At the DFT-r2SCAN level, Mn₂Ru₅RhGa₄ (Cm, no. 8) (remark: not the ground state) shows a DOS near EF (about ±0.4 eV) of 0.570 states/eV per atom, a degree of spin polarisation around EF of 33.29 % and a largest single-site spin moment (m_max) of 3.434 Bohr magnetons. At the DFT-HSE06 level, MnFeCo3Ni3 (Cccm) (-1% biaxial strain in the (001) plane) shows a DOS near EF (about ±0.4 eV) of 0.246 states/eV per atom, a degree of spin polarisation around EF of -19.95 % and a largest single-site spin moment (m_max) of 3.822 Bohr magnetons. At the DFT-r2SCAN level, Ta4Al2CN (P-3m1) shows a DOS near EF (about ±0.4 eV) of 0.280 states/eV per atom. According to MVS, InGaAlSb3 (Pm) has a DOS near EF (about ±0.4 eV) of 0.401 states/eV per atom. At the MS0 level, FeNbF₆ (Fm-3m, no. 225) ((311)-layered antiferromagnetic order) shows a DOS near EF (about ±0.4 eV) of 0.785 states/eV per atom and a largest single-site spin moment (m_max) of 3.613 Bohr magnetons. At the rMS-RPBEl level, Ti₉Al₃C₂N (P-3m1, no. 164) ((10-10) plane strained biaxially by -3.6%, remaining dimensions unchanged) shows a DOS near EF (about ±0.4 eV) of 0.664 states/eV per atom. According to DFT-HSE06, Hf₄SiC₃ (P6₃/mmc, no. 194) (remark: doubtful) has a DOS near EF (about ±0.4 eV) of 0.166 states/eV per atom. According to DFT-HSE06, Zr3Ru3Si2Ge (P-6) has a DOS near EF (about ±0.4 eV) of 0.351 states/eV per atom. According to DFT-HSE06, NbRu₂CoAl₂ (Pmma, no. 51) has a DOS near EF (about ±0.4 eV) of 0.233 states/eV per atom, a degree of spin polarisation around EF of 8.67 % and a largest single-site spin moment (m_max) of 0.991 Bohr magnetons. At the mBEEF level, Ca₈Pd₅AuZn₂ (Fmm2, no. 42) (50% unlike-species pairs, Fmm2 ordering) shows a DOS near EF (about ±0.4 eV) of 0.448 states/eV per atom. At the DFT-PBEsol level, NpNi₂ (R-3m, no. 166) shows a DOS near EF (about ±0.4 eV) of 1.956 states/eV per atom and a largest single-site spin moment (m_max) of 2.961 Bohr magnetons. At the r2SCAN+rVV10+SOC level, Pd₅Ag₂Cu₂Sn₃ (Imm2, no. 44) (+2.4% axial strain in the [001] direction) shows a DOS near EF (about ±0.4 eV) of 0.355 states/eV per atom. According to DFT-r2SCAN, ZrTi3B2 (P1) (P1 order with 46% unlike pairs) has a DOS near EF (about ±0.4 eV) of 0.729 states/eV per atom and a relative energy E_rel (reference: Cm ordering) of 0.680 meV per atom. According to HSE06+D3(BJ), ordered HfSe₁.₇₅Te₀.₂₅ (P3m1, no. 156) ((0001) in-plane biaxial strain of -1.5%) has a DOS near EF (about ±0.4 eV) of 0.125 states/eV per atom. According to DFT-PBEsol, Nb8Co4SnSb3 (Cm) (-3.6% biaxial strain in the (100) plane, other dimensions held) has a DOS near EF (about ±0.4 eV) of 0.888 states/eV per atom, a ΔE vs. the undeformed cell of 54.34 meV per atom and an avg. in-plane stress (+ = tension) of -15.36 GPa. At the DFT-HSE06 level, Ga₂AlN₂P (P6₃mc, no. 186) (-1.5% axial strain in the [1-100] direction) shows a DOS near EF (about ±0.4 eV) of 0.030 states/eV per atom. At the DFT-PBEsol level, NiPdIn₂ (Pmm2, no. 25) ((001) plane strained biaxially by +1%, remaining dimensions unchanged) shows a DOS near EF (about ±0.4 eV) of 0.430 states/eV per atom, a ΔE vs. the undeformed cell of 3.009 meV per atom and an avg. in-plane stress (+ = tension) of 2.866 GPa. At the HSE12s+SOC level, RuNi₅Si₆ (Pmm2, no. 25) shows a DOS near EF (about ±0.4 eV) of 0.192 states/eV per atom. According to DFT-PBEsol, Ni₈SbP₂ (C2/m, no. 12) has a DOS near EF (about ±0.4 eV) of 0.547 states/eV per atom. At the DFT-PBEsol level, Al₂BiO₅ (C2/c, no. 15) (in the unit cell of In₂BiO₅) shows a DOS near EF (about ±0.4 eV) of 0.350 states/eV per atom. According to DFT-PBEsol, Cr₄MoN₃ (P6₃/mmc, no. 194) (remark: not the ground state; doubtful) has a DOS near EF (about ±0.4 eV) of 0.858 states/eV per atom, a degree of spin polarisation around EF of 22.51 % and a largest single-site spin moment (m_max) of 2.078 Bohr magnetons. According to DFT-PBEsol, PtBr₂ (platinum(II) bromide) (Pa-3, no. 205) (in the unit cell of PdBr₂) has a DOS near EF (about ±0.4 eV) of 0.485 states/eV per atom, a C11 of 77.62 GPa, a C12 of 99.80 GPa and a C44 of 10.41 GPa. According to vdW-DF-C09, C₆H₁₄AgN₄O₁₂ (P-1, no. 2) has a DOS near EF (about ±0.4 eV) of 0.104 states/eV per atom. According to r2SCAN+SOC, Zr₂TiCo₂Si₃ (Cmc2₁, no. 36) has a DOS near EF (about ±0.4 eV) of 0.731 states/eV per atom. At the DFT-HSE06 level, gamma-Au₉In₄ shows a DOS near EF (about ±0.4 eV) of 0.157 states/eV per atom. According to MS-PBEl, triclinic CuWO4 (P-1) (+2.4% biaxial strain in the (001) plane, other dimensions held) has a DOS near EF (about ±0.4 eV) of 0.360 states/eV per atom. According to DFT-PBEsol, Fe3Co3PdNi5 (Pmm2) has a DOS near EF (about ±0.4 eV) of 0.844 states/eV per atom, a degree of spin polarisation around EF of -50.34 % and a largest single-site spin moment (m_max) of 2.806 Bohr magnetons. According to DFT (LDA), Y4Ir7Pb6 (Im-3m) has a DOS near EF (about ±0.4 eV) of 0.421 states/eV per atom. According to DFT-r2SCAN, Ti₁₂Cu₃Ni (I4/mmm, no. 139) (+2% axial strain in the [110] direction) has a DOS near EF (about ±0.4 eV) of 1.046 states/eV per atom, a ΔE vs. the undeformed cell of 2.125 meV per atom and a longitudinal stress in uniaxial tension (+) or compression (−) of 2.085 GPa. At the DFT-r2SCAN level, CoPt₂Ni₉ (P4/mmm, no. 123) shows a DOS near EF (about ±0.4 eV) of 1.098 states/eV per atom, a degree of spin polarisation around EF of -70.90 % and a largest single-site spin moment (m_max) of 2.034 Bohr magnetons. According to rev-vdW-DF2, MoReS₂Te₂ (Imm2, no. 44) ((001) in-plane biaxial strain of +0.8%) has a DOS near EF (about ±0.4 eV) of 0.440 states/eV per atom. According to DFT-PBEsol, In₉SnBi₂ (P4/mmm, no. 123) ((001) plane strained biaxially by +1%, remaining dimensions unchanged) has a DOS near EF (about ±0.4 eV) of 0.513 states/eV per atom.